DFT results

SrS₂ (I4/mcm) was studied in r2SCAN+rVV10, where its formation energy per atom equals -1.66 eV per atom.
MgY₃N (Pm3̄m) was studied in G0W0@r2SCAN, where its τe at 2 eV (G₀W₀) equals 3.8 fs, its G0W0 electron inelastic scattering length at 2 eV equals 0.8 nm, its G0W0 electron inelastic scattering length at 5 eV equals 0.5 nm, its quasihole lifetime at 2 eV from one-shot GW equals 2.0 fs and its hot-hole inelastic mean free path λh at 2 eV from one-shot GW equals 1.0 nm.